Computed values

| crystal | symmetry | system | method | remark | result |
|---|---|---|---|---|---|
| AlMe2(OiPr) adsorbed on chlorinated monoclinic HfO2(-111), with 2.3 terminal Cl and 6.9 bridging Cl per nm² | - | intact molecule, surface coverage 0.76 nm^-2 | r²SCAN+rVV10 | not checked against measurements; counts from the monomer, though the vapour can be largely dimers | electronic adsorption energy ΔE_ads, exothermic negative -0.85 eV |
| freestanding ZrO₂ membrane with (011) faces and 8 cation layers, derived from the polar oIII polymorph (Pca2_1) | - | polar along c, each face carrying 3 × 2 F in place of 3 O per 38 Å² | r²SCAN on r²SCAN+rVV10 geometries | not checked against measurements; includes the effect of the field from its faces' net charge; the bare film is only metastable | E_sub per substitution of 2 F for one O on the pristine slab, using HF and producing H₂O (negative when energetically favoured) -2.094 eV |
| AlN | - | pair made of Zr at the Al position and Zr at the Al position (ZrAl–ZrAl), energetically preferred configuration in each charge state | DD-r²SCAN | the spin is unsure; not checked against measurements | lowest eigenvalue of the elastic dipole tensor in charge state 0 (positive for lattice expansion) 12.1 eV; middle principal value of the elastic dipole tensor Pij at q = 0 (positive = expands the crystal) 32.6 eV; largest principal value of the elastic dipole tensor in charge state 0 (positive for lattice expansion) 33.3 eV |
| amorphous In-Ga-Zn-O (In:Ga:Zn = 10:1:1) | - | O atom (neighbours Zn at 1.88 Å (which has 3 O), In at 2.18 Å (5 O), In at 2.29 Å (6 O), In at 2.36 Å (6 O); 2.85 Å from the defect) at an O vacancy (charge +2; the missing O was bonded to 2 In and 1 Zn; nearest metals In at 2.4 Å, Zn at 2.5 Å, In at 2.6 Å, In at 3.3 Å and In at 3.6 Å), broadening width 1 eV, energies corrected to reproduce the experimental peak in ZnO | LAK with a full core hole on r²SCAN geometries | such values missed their lab check; a learned potential made the glass; the structure isn't a minimum in HSE06; includes a lasting rearrangement of the glass | rising-edge energy at 0.25 Mb in the O K-edge absorption spectrum 530.78 eV; centre of gravity of the oxygen K-edge X-ray absorption spectrum over 528–548 eV 538.15 eV; O K-edge XAS peak position (1st of 2 peaks) 533.6 eV; O K-edge absorption peak energy (2nd of 2 peaks) 538.0 eV |
| gas-phase ion-pair formation e⁻ + La(NHMe)3 → La(NHMe)2⁺ (rearranged) + NHMe⁻ + e⁻ | - | - | PBE0-D3(BJ)//ωB97X-D3(BJ) | not checked against measurements | thermochemical onset at 0 K 7.90 eV |
| a free-standing (101) film of 6 cation layers cut from tetragonal (P42/nmc) HfO2 | - | indexed on a 3.6 × 3.6 × 5.2 Å cell, with 2 H2O taken up on each face, doped with 2 Y for Hf and 1 O vacancy per 45 Å² cell, dopants in the second cation layer at the face with the lower vacuum level before doping | r²SCAN+rVV10 | not checked against measurements | E_sol vs. Y₂O₃ (bixbyite, consumed) and HfO₂ (monoclinic, released) -0.382 eV per Y |
| cubic O₃Y₂ | - | pair made of N at the O position and Ge at the Y position (NO–GeY), charge -1, spin 1/2, on the Y site with 6 O at a mean 2.28 Å, about C1 symmetry, nucleus: Ge with 1 N at 1.82 Å and 2 O at 1.91 to 1.95 Å, part of the defect and with the most spin | HSE06 hybrid DFT | this charge is never the stable one; the isotropic part lacks core polarization | germanium-73 hyperfine tensor eigenvalue closest to zero -668 MHz; principal HFCC A(⁷³Ge), intermediate in magnitude -669 MHz; ⁷³Ge A-tensor eigenvalue of largest magnitude -724 MHz |
| bare Pt(111) | - | reaction N2H4 → NH2* + NH2* (dissociative adsorption), 1.07 nm² cell | r²SCAN+rVV10 | its electronic state is in doubt | ΔZPE_ads before reaction 0.09 eV |
| GaN | - | pair made of an interstitial F atom and Fe at the Ga position (Fᵢ–Fe_Ga), N↑ − N↓ equivalent to 3 μB at q = +1 and 4 μB at q = 0, higher-lying local minimum at q = 0 | DD-r²SCAN + one-dimensional multiphonon theory with HSE06 coupling | the same atoms are lower as another defect; may be a broken-symmetry spin state; the pair isn't bound at some charges; from an extrapolated curve; such values missed their lab check badly, and real capture can be far faster | direct multiphonon hole capture cross-section at 300 K, charge state 0 1.8e-14 cm² |
| the aqueous half-reaction [GeCl2(OH)2(H2O)] + 2 e⁻ ⇌ [GeCl2(OH)2]²⁻ + H2O | - | - | r²SCAN-D4/SMD//B3LYP-D4 with no outer waters and a literature proton hydration energy | the same calculation in ωB97M-V/SMD missed its lab check; the method's mean absolute error on like measurements is 0.26 V | standard potential E° vs. SHE -0.51 V |
| freestanding ZrO₂ membrane with (111) faces and 6 cation layers, derived from the polar oIII polymorph (Pca2_1) | - | polarization along c, 1 OH⁻ added on the face P points toward and 1 H⁺ on the face it points away from, 2 La replacing Zr with 1 O vacancy per 46 Å² cell, dopants in the first cation layer of the face P points toward | PBEsol on r²SCAN+rVV10 geometries | not checked against measurements | dopant solution energy (source: hexagonal La₂O₃, sink: monoclinic ZrO₂) -1.032 eV per La |
| Rh | Fm-3m | Be on Rh's site | PBEsol on r²SCAN geometries | not checked against measurements | E_sol(Be) vs. bulk Be -0.32 eV |
| (101) surface of α-cristobalite SiO₂ with a single-silanol density of 4.9 nm⁻² | - | etch step (*O)2SnF2 + HF(g) + H2O(g) → (*O)SnF3···*OH + H2O(g) (HF adding across the Sn-O back bond, with H2O as the proton's relay; once the site has reacted with 1 HF; Sn in place of the reacting Si atom; the site also has a dative bond to *OH), lateral cell size: 1.63 nm² | HSE06-D3(BJ)//r²SCAN+rVV10 | r2SCAN+rVV10 missed its lab check on barriers; a barrierless path may exist; a higher saddle may lie on the way; the saddle covers only a later part of the step | forward barrier from the adsorbed state 0.51 eV |
| pristine TiN(100) | - | ordered monolayer of C6H6O (R-OH → RO* + ½ H2, R = phenyl), molecular coverage 3.2 nm⁻², 2 per periodic cell | rev-vdW-DF2 | this kind of calculation missed its lab check; such tilts were far too large; a ring has leant over, and binds through its carbons | average angle between the molecular tails and the surface normal 65 degrees |
| unsupported 6-cation-layer Hf₀.₅Zr₀.₅O₂ (101) slab cleaved from the tetragonal P42/nmc phase | - | indexed on a 3.6 × 3.6 × 5.2 Å cell, Hf and Zr in alternate planes, 1×2 cell, bare, doped with 2 La for Hf and 1 O vacancy per 90 Å² cell, dopants in the second cation layer at the face with the lower vacuum level before doping | r²SCAN+rVV10 | not checked against measurements; the k-mesh can miss a band edge | ionization energy of the face with the higher pre-doping vacuum level 7.29 eV; IP (face with the lower vacuum level prior to doping) 6.41 eV; EA, face with the higher undoped vacuum level 3.28 eV; electron affinity at the face with the lower vacuum level before doping 2.40 eV; calculated band-gap energy (counting any surface states) 4.01 eV |
| Si(100)-(2×1), with one OH and one H on each dimer, and every OH on the same side of the row | - | C atom (in a molecule with no bond to the surface; bonded to O and 2 C) of intact adsorbed acetone, coverage 0.85 per nm² | r²SCAN on r²SCAN+rVV10 geometries | the surface is metastable, as it has a lower form; at best metastable, as a reacted form is lower | net Bader charge of the carbon atom in the ground state 0.96 e |
| reduced-density amorphous InGaZnO₄ (ρ = 4.75 g cm⁻³) | - | O atom (bonded to 3 In; 3.02 Å from the defect) at an O vacancy holding two H (charge 0; as two H on metals; the missing O was bonded to 2 In, 1 Ga and 1 Zn; nearest metals In at 2.0 Å, Ga at 2.3 Å, Zn at 2.6 Å, In at 2.6 Å and Zn at 3.5 Å) | r2SCAN meta-GGA | such values missed their lab check; a learned potential made the glass; includes a lasting rearrangement of the glass | ¹⁷O quadrupole coupling C_Q (eQV_zz/h) 5.39 MHz; quadrupolar asymmetry 0.64 |
| 0.25 ML O(fcc)/Ir(111)-(2×2) | - | N atom (bonded to H and 2 C, and to Ir of the surface; donating an H bond to O) of intact adsorbed HNEt2, 0.98 nm⁻² coverage | r²SCAN on r²SCAN+rVV10 geometries | - | net Bader charge of the nitrogen atom in the ground state -1.10 e; Q_Bader of N (final state, incl. core-hole charge) -1.17 e; increase in the adsorbate's Bader electron population with the core hole (an overestimate of the charge transfer) 0.43 |
| beta-Ga₂O₃ | - | pair made of N at the O position and Ca at the Ga position (NO–CaGa), charge +3, spin 1/2, on the O site with 3 Ga at a mean 1.91 Å and the Ga site with 6 O at a mean 2.00 Å, about C1 symmetry, nucleus: Ga with 4 O at 1.78 to 2.02 Å, 2.76 Å from the atom with the most spin | HSE06 hybrid DFT | - | ⁶⁹Ga nuclear quadrupole coupling eQV_zz/h 60.4 MHz; η_EFG 0.27; spin density integrated over the atom's Voronoi cell 0.009 electrons; Ns↑ − Ns↓ in the atom's PAW sphere 0.003 electrons; p-projected spin magnetization within the atom's PAW sphere 0.007 electrons; integrated d spin density inside the atomic PAW sphere 0.003 electrons |
| fluorinated bixbyite In₂O₃(111) with 3.4 F/nm² | - | ligand transfer F* + Ga(NMe2)3 → NMe2* + GaF(NMe2)2, which hands NMe2 to a top In atom (originally bonded to 3 O and 3 F), in-plane supercell area: 1.78 nm2 | RPBE//r²SCAN+rVV10 | r2SCAN+rVV10 missed its lab check on barriers; a higher saddle may lie on the way; its electronic state is in doubt; the product has a lower form; the reagent may bind far more strongly at the surface's O | overall energy barrier, desorption included (largest energy rise from any state to any later state) 2.26 eV |
| Si vacancy with added 4 H near the interface of SiO2 on the polar faces of 4H-SiC | - | at a depth of 0.7 Å in 4H-SiC, measured from interface 1 between its Si face (0001) and SiO₂ | r2SCAN meta-GGA | one site in one model; one charge is only metastable; the defect moves or rebonds away from this site; includes a wider rearrangement of the stack; its depth differs with its charge; the same calculation in HSE06 missed its lab check | position of the +4/+3 charge transition level relative to the valence-band maximum of 4H-SiC -0.35 eV; position of the +4/0 charge transition level relative to the valence-band maximum of 4H-SiC -1.36 eV |
| W_Si substitution at the CSL Σ5 (310)[001] symmetric tilt boundary in CaF2-structured CoSi₂ | - | one segregated atom for every 0.89 nm² of boundary | RPBE | not checked against measurements; the fracture surfaces are metastable; the host has moments that may be an artifact | ΔW_sep per solute atom (Rice-Wang), solute at the most stable site of either fracture surface, negative for embrittlement -1.10 eV |
| antipolar o-Hf₀.₅Zr₀.₅O₂ (Pbca) with 3.12% Be cation substitution compensated by 1.56% vacancies on the O sublattice | - | +2% biaxial strain relative to the polar phase's (111) plane, lowest-energy orientation for this phase, one Zr₁₆Hf₁₅BeO₆₃ SQS cell | DFT-LDA | not checked against measurements | shortest lattice parameter of the pseudocubic cell 5.021 Å; intermediate pseudo-cubic cell parameter 5.065 Å; long-axis lattice parameter of the pseudocubic cell 5.245 Å |
| H/Ag(111) with 1.2 H atoms nm⁻² adsorbed on the originally clean surface | - | removal of one surface atom as AgH(g), in-plane supercell area: 0.86 nm2 | r²SCAN+rVV10 | not checked against measurements; an upper bound | E_rem, lowest value among the sites found, any ligands sourced from the surface 3.65 eV |
| reaction Ni(tmeda)Cl2* → Ni(CH3N(CH2)CH2CH2N(CH3)CH3)Cl2* + H* on Al-terminated NiAl(100) | - | tmeda: tetramethylethylenediamine | r²SCAN+rVV10//rev-vdW-DF2 | this method puts whole depositions too far uphill; may be bound too weakly, as this method favours another spin | energy change of the surface reaction, each species adsorbed on its own -0.92 eV |
| Ge–O bond cleavage in Ge(SiH₃)₃-OH (a cluster model of SiGe) by HCl in aqueous solution | - | reactants plus 3 explicit H2O, preformed etchant complex conc. 1 M, associative mechanism | LC-ωPBE-D3(BJ)/SMD//B3LYP-D4 | this method missed its lab check; no saddle was found, so a constrained structure stands in for it | free energy of the second transition state (Ge–O bond breaking) relative to the isolated reactants at 25 °C -7.0 kJ/mol |
| alpha-Al₂O₃ | R3̄c | Na at the Al position (NaAl), charge +1, spin 3/2, about C3 symmetry, nucleus: Al with 6 O at 1.78 to 2.03 Å, 1.96 Å from the atom with the most spin, mean of 3 alike | DD-PBE0 on HSE06 geometries | the ground state is unsure | ²⁷Al quadrupolar coupling constant 5.03 MHz; spin density integrated over the atom's Voronoi cell -0.007 electrons |
| Hf₀.₅Zr₀.₅O₂ in the polar orthorhombic phase (space group Pca2_1, No. 29) with uncompensated V_O on 1.56% of O sites | - | +2% biaxial strain relative to the polar phase's (111) plane, lowest-energy orientation for this phase, one Hf₁₆Zr₁₆O₆₃ SQS cell | r²SCAN+rVV10 | not checked against measurements | total energy difference with respect to the Pca2_1 ferroelectric film 0.0 meV per formula unit |
| slab of Ge(110) whose top-layer atoms are each capped with one H | - | etch step (*Ge)(*GeH)2Ge• + BCl3(g) → (*Ge)(*GeH)2GeCl + BCl2(g) (the dangling bond taking Cl from BCl3), lateral cell size: 1.36 nm² | transition-state theory on r²SCAN+rVV10 | this method missed its lab check on barriers; semilocal DFT tends to lower or remove radicals' barriers; the products lie above the transition state | log10 of the reaction rate per free site in s⁻¹ from the gas phase at 1 Torr and 25 °C -14.4; log10 of the reaction rate per free site in s⁻¹ from the gas phase at 1 Torr and 250 °C -7.2; log10 of the reaction rate per free site in s⁻¹ from the gas phase at 1 Torr and 600 °C -3.1; log10 of the rate constant in s⁻¹ for passage from the adsorbed state through the TS at 25 °C -8.3; log10 of the rate constant in s⁻¹ for passage from the adsorbed state through the TS at 250 °C 0.8; log10 of the rate constant in s⁻¹ for passage from the adsorbed state through the TS at 600 °C 5.6 |
| the reaction MoCl4* → MoCl3* + Cl* on Mo(110) precovered with 7.1 NH per nm² | - | 1.12 nm² cell | RPBE//rev-vdW-DF2 | the layer has a lower arrangement that the search missed; the layer rearranges into a higher form than its reference, and a lower one may exist; the search may have missed a lower arrangement of the layer | transition-state energy relative to the gas-phase reactant -2.26 eV; ΔEa,app (covered − clean), with gas-phase reference states 1.17 eV |
| bare ZrN(100) | - | ordered monolayer of the thiol C6H6S (R-SH → RS* + ½ H2, R = phenyl), 4.77 molecules per nm², 2 per cell | rev-vdW-DF2 | this kind of calculation missed its lab check | monolayer thickness (top atom of the uncoated surface to top atom of the molecules, excluding H) 6.0 Å |
| amorphous ternary oxide containing indium and gallium in a mole ratio of 3 to 1 | - | O atom (neighbours Ga at 1.87 Å (which has 4 O), Ga at 1.92 Å (4 O), In at 2.33 Å (6 O), In at 2.34 Å (5 O); 2.58 Å from the defect) at an O vacancy (charge +2; the missing O was bonded to 2 In and 2 Ga; nearest metals Ga at 2.2 Å, Ga at 2.3 Å, In at 2.3 Å, In at 2.4 Å and Ga at 3.6 Å) | r²SCAN with a full core hole | such values missed their lab check; a learned potential made the glass | O K-edge NEXAFS onset shift referenced to the same atom without the defect -0.25 eV; centre-of-gravity shift of the O K-edge absorption spectrum with respect to the same atom in the defect-free cell -0.22 eV |